[HSE06-D3(BJ)//r2SCAN+rVV10 with a CCSD(T) cluster correction] H-Si(110) surface with each top Si atom singly terminated, etch step (*Si)(*SiH)2SiH + HF(g) + NH3(g) → (*Si)(*SiH)2SiF + H2(g) + NH3(g) (HF replacing H, with NH3 as the proton's relay), 1.25 nm² cell (remark: not checked against measurements): simultaneous adsorption energy of both reactant molecules (below zero when bound) = -0.74 eV, E(separated products) − E(separated reactants) = -0.91 eV, reaction energy ΔEr (free reactants to adsorbed products, desorption excluded) = -1.13 eV, E(both gaseous products desorbed) − E(both adsorbed) = 0.22 eV
[rev-vdW-DF2//r2SCAN+rVV10] α-cristobalite SiO2(101) with 4.9 single silanols per nm², etch step (*O)3SiH + HF(g) + H2O(g) → (*O)3SiF + H2(g) + H2O(g) (HF replacing H, with H2O as the proton's relay), 1.63 nm² cell (remark: not checked against measurements): simultaneous adsorption energy of both reactant molecules (below zero when bound) = -1.29 eV, E(separated products) − E(separated reactants) = -1.36 eV, reaction energy ΔEr (free reactants to adsorbed products, desorption excluded) = -2.08 eV, E(both gaseous products desorbed) − E(both adsorbed) = 0.73 eV